Within r2SCAN+rVV10, polar orthorhombic (Pca21) Hf0.5Zr0.5O2 with Sr on 3.12% of the cation sites and compensating vacancies on 1.56% of the O sites ((111) film at 0% biaxial strain, one quasi-random Zr16Hf15SrO63 cell, uniform polarization reversal with the polar and spacer layers swapping roles) is found to have a mean anion displacement relative to the cations of 0.537 Å and a path-averaged Z* per anion of -1.96 e. Within r2SCAN+rVV10, Ca-substituted wurtzite ZnO (8.33% cation-site substitution) ((0001) film at -2% biaxial strain, one quasi-random Zn44Ca4O48 cell, uniform polarization reversal through the layered hexagonal structure) is found to have a mean anion displacement relative to the cations of 1.366 Å and a path-averaged Z* per anion of -1.95 e. Gd-doped polar orthorhombic HfO$_2$ (Pca2₁) with Gd on 6.25% of cation sites and charge-compensating vacancies on 1.56% of O sites ((001) film at +2% biaxial strain, one quasi-random Hf30Gd2O63 cell, uniform polarization reversal through the tetragonal structure) was studied in r2SCAN+rVV10 (remark: the tetragonal structure is distorted), where its mean anion displacement relative to the cations equals 0.497 Å and its path-averaged Z* per anion equals -1.86 e. polar o-phase HfO$_2$ (Pca2_1) doped with La on 6.25% of cation sites, with 1.56% of the O sites vacant for charge compensation and a further 1.56% vacant uncompensated (stress-free, one quasi-random Hf30La2O62 cell, uniform polarization reversal through the tetragonal structure) was studied in r2SCAN+rVV10 (remark: the tetragonal structure is distorted), where its mean anion displacement relative to the cations equals 0.508 Å and its path-averaged Z* per anion equals -1.87 e. Within r2SCAN+rVV10, Al$_{0.75}$Sc$_{0.25}$N (wurtzite), Zn content 2.08% and Zr content 2.08% of cation sites (stress-free, one quasi-random Al34Sc12ZrZnN48 cell, uniform polarization reversal through the layered hexagonal structure) is found to have a mean anion displacement relative to the cations of 1.091 Å and a path-averaged Z* per anion of -3.00 e. Within r2SCAN+rVV10, Mg-doped polar orthorhombic Hf$_{0.5}$Zr$_{0.5}$O$_2$ (Pca2₁) with Mg on 6.25% of cation sites and charge-compensating vacancies on 3.12% of O sites ((001) film at +2% biaxial strain, one quasi-random Hf15Zr15Mg2O62 cell, uniform polarization reversal with the polar and spacer layers swapping roles) is found to have a mean anion displacement relative to the cations of 0.468 Å and a path-averaged Z* per anion of -1.90 e. Within r2SCAN+rVV10, Sr-doped polar orthorhombic HfO$_2$ (Pca2₁) with Sr on 6.25% of cation sites and charge-compensating vacancies on 3.12% of O sites ((111) film at 0% biaxial strain, one quasi-random Hf30Sr2O62 cell, uniform polarization reversal with oxygen crossing the cation planes, through Pbcm) is found to have a mean anion displacement relative to the cations of 0.677 Å and a path-averaged Z* per anion of -2.02 e. GaN (wurtzite), Zn content 8.33% and Ti content 8.33% of cation sites ((0001) film at 0% biaxial strain, one quasi-random Ga40Zn4Ti4N48 cell, uniform polarization reversal through the layered hexagonal structure) was studied in r2SCAN+rVV10, where its mean anion displacement relative to the cations equals 1.258 Å and its path-averaged Z* per anion equals -2.99 e. HfO$_2$ in the polar orthorhombic Pca2_1 structure with La replacing 3.12% and Y replacing 3.12% of the cations, charge-balanced by vacancies on 1.56% of the O sites (stress-free, one quasi-random Hf30LaYO63 cell, uniform polarization reversal with oxygen crossing the cation planes, through Pbcm) was studied in r2SCAN+rVV10, where its mean anion displacement relative to the cations equals 0.689 Å and its path-averaged Z* per anion equals -2.05 e. GaN (wurtzite), Li content 12.5% and Hf content 25% of cation sites (stress-free, one quasi-random Ga30Hf12Li6N48 cell, uniform polarization reversal through the layered hexagonal structure) was studied in r2SCAN+rVV10, where its mean anion displacement relative to the cations equals 1.113 Å and its path-averaged Z* per anion equals -3.02 e. polar orthorhombic (Pca21) ZrO2 with Y on 3.12% of the cation sites and Cl on 1.56% of the anion sites (stress-free, one quasi-random Zr31YO63Cl cell, uniform polarization reversal with the polar and spacer layers swapping roles) was studied in r2SCAN+rVV10, where its mean anion displacement relative to the cations equals 0.550 Å and its path-averaged Z* per anion equals -1.93 e. Within r2SCAN+rVV10, ZrO$_2$ in the polar orthorhombic (Pca2₁) phase with anion-site N (3.12%) and compensating vacancies on 1.56% of the O sites ((111) film at +2% biaxial strain, Zr32O61N2 cell, uniform polarization reversal with oxygen crossing the cation planes, through Pbcm) is found to have a mean anion displacement relative to the cations of 0.763 Å and a path-averaged Z* per anion of -2.02 e. Within r2SCAN+rVV10, Si/Ce co-substituted Pca2₁ Hf$_{0.5}$Zr$_{0.5}$O$_2$ (Si on 3.12% of cation sites, Ce on 3.12% of cation sites) (stress-free, one quasi-random Hf15Zr15SiCeO64 cell, uniform polarization reversal with oxygen crossing the cation planes, through Pbcm) is found to have a mean anion displacement relative to the cations of 0.744 Å and a path-averaged Z* per anion of -2.04 e. Within r2SCAN+rVV10, Ba-doped polar orthorhombic Hf$_{0.5}$Zr$_{0.5}$O$_2$ (Pca2₁) with Ba on 3.12% of cation sites and charge-compensating vacancies on 1.56% of O sites ((001) film at +2% biaxial strain, one quasi-random Zr16Hf15BaO63 cell, uniform polarization reversal with oxygen crossing the cation planes, through Pbcm) is found to have a mean anion displacement relative to the cations of 0.713 Å and a path-averaged Z* per anion of -2.10 e. AlN (wurtzite), In content 16.7% and La content 16.7% of cation sites (stress-free, one quasi-random Al32In8La8N48 cell, uniform polarization reversal through the layered hexagonal structure) was studied in r2SCAN+rVV10, where its mean anion displacement relative to the cations equals 1.249 Å and its path-averaged Z* per anion equals -2.96 e. AlN (wurtzite), Li content 8.33% and P content 8.33% of cation sites (stress-free, one quasi-random Al40Li4P4N48 cell, uniform polarization reversal through the layered hexagonal structure) was studied in r2SCAN+rVV10, where its mean anion displacement relative to the cations equals 1.147 Å and its path-averaged Z* per anion equals -3.02 e. AlN (wurtzite), Mg content 8.33% and Si content 8.33% of cation sites ((0001) film at +3% biaxial strain, one quasi-random Al40Mg4Si4N48 cell, uniform polarization reversal through the layered hexagonal structure) was studied in r2SCAN+rVV10, where its mean anion displacement relative to the cations equals 1.071 Å and its path-averaged Z* per anion equals -3.06 e. Si-doped polar orthorhombic Hf$_{0.75}$Zr$_{0.25}$O$_2$ (Pca2₁) with Si on 6.25% of cation sites (stress-free, one quasi-random Hf23Zr7Si2O64 cell, uniform polarization reversal through the tetragonal structure) was studied in r2SCAN+rVV10 (remark: the tetragonal structure is distorted), where its mean anion displacement relative to the cations equals 0.449 Å and its path-averaged Z* per anion equals -1.93 e. La-doped polar orthorhombic HfO$_2$ (Pca2₁) with La on 6.25% of cation sites and charge-compensating vacancies on 1.56% of O sites ((001) film at -3% biaxial strain, one quasi-random Hf30La2O63 cell, uniform polarization reversal with oxygen crossing the cation planes, through Pbcm) was studied in r2SCAN+rVV10, where its mean anion displacement relative to the cations equals 0.669 Å and its path-averaged Z* per anion equals -1.96 e. Within r2SCAN+rVV10, Si-substituted wurtzite Al$_{0.75}$Sc$_{0.25}$N (cation-site fraction 6.25%) with compensating cation vacancies (cation-site fraction 2.08%) ((0001) film at -1% biaxial strain, one quasi-random Al32Sc12Si3N48 cell, uniform polarization reversal through the layered hexagonal structure) is found to have a mean anion displacement relative to the cations of 1.130 Å and a path-averaged Z* per anion of -2.98 e. AlN (wurtzite), Ca content 8.33% and Sn content 8.33% of cation sites (stress-free, one quasi-random Al40Ca4Sn4N48 cell, uniform polarization reversal through the layered hexagonal structure) was studied in r2SCAN+rVV10, where its mean anion displacement relative to the cations equals 1.190 Å and its path-averaged Z* per anion equals -2.99 e. Y-doped polar orthorhombic HfO$_2$ (Pca2₁) with Y on 6.25% of cation sites and charge-compensating vacancies on 1.56% of O sites ((001) film at +1% biaxial strain, one quasi-random Hf30Y2O63 cell, uniform polarization reversal through the tetragonal structure) was studied in r2SCAN+rVV10 (remark: the tetragonal structure is no minimum here, so the path may pass by others), where its mean anion displacement relative to the cations equals 0.519 Å and its path-averaged Z* per anion equals -1.91 e.